DFT results

BaSbAs (space group #156), Ni atom occupying an As lattice site, 1/9 substitution by optB88-vdW → electronic density of states near the Fermi level (within about 0.4 eV) 0.437 states/eV per atom
HfCu<sub>2</sub>Al (space group #194), (10-10)-oriented surface, t<sub>film</sub> = 7.2 Å by rev-vdW-DF2 → work function Φ 4.2 eV